With r²SCAN+D3(BJ)-ATM, we obtain for InGaAs2O8 in C2 (remark: doubtful: the cell and its end members may not have kept one structure) an enthalpy of mixing ΔH_mix from the C2221 end members GaAsO4 and InAsO4 of 4.814 meV atom⁻¹.